DFT results

compound & space group & theory & remark & ΔE$_f$ [eV per atom] \\
\hline
rhombohedral OsFrF$_6$ & R$\bar{3}$ & r²SCAN & - & -2.41 \\
orthorhombic ZnMg$_2$Si & Amm2 & HSE & doubtful: it includes the strain energy of another functional's geometry & -0.04 \\
orthorhombic SnCdAg$_2$Se$_2$Te$_2$ & Fmm2 & r²SCAN & - & -0.33 \\
orthorhombic ZnBa$_2$ & Amm2 & LAK & doubtful: it includes the strain energy of another functional's geometry & -0.05 \\